DFT results

Calculations on a vacuum-separated HfO2 (011) slab containing 8 cation planes and constructed from the non-centrosymmetric orthorhombic structure (space group Pca2_1) (polar c axis, 1 O²⁻ moved from the negative face to the positive face per 1×2 surface supercell of 74 Å²) with r²SCAN+rVV10 (remark: not checked against measurements; rough, as the bare film leaves this phase) yield an energy change ΔE on adding charges to the faces of the bare film, per pair (negative if exothermic) of 1.739 eV.

With r²SCAN+rVV10, we obtain for a vacuum-separated ZrO2 (011) slab containing 8 cation planes and constructed from the non-centrosymmetric orthorhombic structure (space group Pca2_1) (P ∥ c, 5 H2O(ads) per face, 38 Å² cell) (remark: this method missed its lab check; includes the effect of the field from its faces' net charge; rough, as the bare film leaves this phase) an adsorption energy per H2O relative to the bare film (negative if favorable) of -1.046 eV.